First-principles data

CH$_{3}$CH* → CH$_{2}$CH* + H* on Mo(110) / harmonic transition-state theory on r²SCAN+rVV10//rev-vdW-DF2 (remark: the same calculation in rev-vdW-DF2 missed its lab check on barriers) / log10 of the forward rate constant in s⁻¹ at 200 °C: 11.7 / log10 of the forward rate constant in s⁻¹ at 300 °C: 11.9 / log10 of the forward rate constant in s⁻¹ at 400 °C: 12.1 / 300 °C reverse rate constant per site at unit coverages, log10(k/s⁻¹): 4.4
Ti(HCl)(NH$_{2}$)Cl* → Ti(NH$_{2}$)Cl* + HCl* on N/Ti-terminated TiN(100) / harmonic transition-state theory on optB88-vdW//rev-vdW-DF2 (remark: the same calculation in rev-vdW-DF2 missed its lab check on barriers; freeing the products takes more than this barrier; a reactant or product has no intact minimum; further bonds break past the saddle) / log10 of the forward rate constant in s⁻¹ at 200 °C: 12.3 / log10 of the forward rate constant in s⁻¹ at 300 °C: 12.3 / log10 of the forward rate constant in s⁻¹ at 400 °C: 12.4